First-principles data

vacuum-separated ZrO2 (-111) slab containing 6 cation layers and constructed from the monoclinic structure (space group P21/c), 44 Å² surface cell, 2 H2O added to each of the top and bottom faces; r2SCAN+rVV10 (remark: not checked against measurements); mean bond length in cation layer 1 (counted from the surface, mean of both faces): 2.146 Å; mean bond length in cation layer 2 (counted from the surface, mean of both faces): 2.142 Å; mean bond length in cation layer 3 (counted from the surface, mean of both faces): 2.142 Å
vacuum-separated HfO2 (-101) slab containing 8 cation layers and constructed from the monoclinic structure (space group P21/c), 1×2 surface cell, no adsorbates; r2SCAN+rVV10 (remark: not checked against measurements); mean bond length in cation layer 1 (counted from the surface, mean of both faces): 2.061 Å; mean bond length in cation layer 2 (counted from the surface, mean of both faces): 2.122 Å; mean bond length in cation layer 3 (counted from the surface, mean of both faces): 2.130 Å; mean bond length in cation layer 4 (counted from the surface, mean of both faces): 2.126 Å
8-cation-layer α-Al2O3(01-12) slab (corundum, R-3c) in vacuum, (a, b, c) = (4.8, 4.8, 13.0) Å for indexing, 2:1 F-for-O exchange on both faces, 1 O replaced per face per 24 Å² cell; r2SCAN+rVV10 (remark: not checked against measurements); mean bond length in cation layer 1 (counted from the surface, mean of both faces): 1.836 Å; mean bond length in cation layer 2 (counted from the surface, mean of both faces): 1.904 Å; mean bond length in cation layer 3 (counted from the surface, mean of both faces): 1.895 Å; mean bond length in cation layer 4 (counted from the surface, mean of both faces): 1.899 Å
16-cation-layer free-standing (110) slab of NaCl-type GaN (Fm-3m), no adsorbates; r2SCAN+rVV10 (remark: not checked against measurements); mean bond length in cation layer 1 (counted from the surface, mean of both faces): 1.844 Å; mean bond length in cation layer 2 (counted from the surface, mean of both faces): 1.907 Å; mean bond length in cation layer 3 (counted from the surface, mean of both faces): 1.925 Å; mean bond length in cation layer 4 (counted from the surface, mean of both faces): 1.999 Å; mean bond length in cation layer 5 (counted from the surface, mean of both faces): 2.068 Å; mean bond length in cation layer 6 (counted from the surface, mean of both faces): 2.108 Å
8-cation-layer α-Ga2O3(01-12) slab (corundum, R-3c) in vacuum, orientation given in the axes of a 5.0 × 5.0 × 13.4 Å cell, both faces clean; r2SCAN+rVV10 (remark: not checked against measurements); mean bond length in cation layer 1 (counted from the surface, mean of both faces): 1.941 Å; mean bond length in cation layer 2 (counted from the surface, mean of both faces): 1.994 Å; mean bond length in cation layer 3 (counted from the surface, mean of both faces): 1.977 Å; mean bond length in cation layer 4 (counted from the surface, mean of both faces): 1.984 Å
slab model of the orthorhombic Pca21 Hf0.5Zr0.5O2 (111) surface (free-standing, 5 cation layers), polar axis c, Hf and Zr in alternate planes, with 1 × (O replaced by N on the positive face and O replaced by F on the negative face) per 45 Å² cell; r2SCAN+rVV10 (remark: not checked against measurements); mean bond length in cation layer 1 (counted from the polarization's positive face): 2.114 Å; mean bond length in cation layer 2 (counted from the polarization's positive face): 2.150 Å; mean bond length in cation layer 3 (counted from the polarization's positive face): 2.138 Å; mean bond length in cation layer 4 (counted from the polarization's positive face): 2.138 Å; mean bond length in cation layer 5 (counted from the polarization's positive face): 2.115 Å
free-standing (01-11) film of 6 cation layers cut from hexagonal (P-3m1) La2O3, 2×1 slab with HF adsorbed on both sides, 5 per 55 Å² on each, indexed to a 3.9 × 3.9 × 6.1 Å cell; r2SCAN+rVV10 (remark: not checked against measurements); mean bond length in cation layer 1 (counted from the surface, mean of both faces): 2.481 Å; mean bond length in cation layer 2 (counted from the surface, mean of both faces): 2.445 Å; mean bond length in cation layer 3 (counted from the surface, mean of both faces): 2.461 Å
free-standing rutile (P42/mnm) TiO2(100) slab with 6 cation layers, 2×2 slab, coverage of 1 H2O per 54 Å² on each face; r2SCAN+rVV10 (remark: not checked against measurements); mean bond length in cation layer 1 (counted from the surface, mean of both faces): 1.898 Å; mean bond length in cation layer 2 (counted from the surface, mean of both faces): 1.940 Å; mean bond length in cation layer 3 (counted from the surface, mean of both faces): 1.949 Å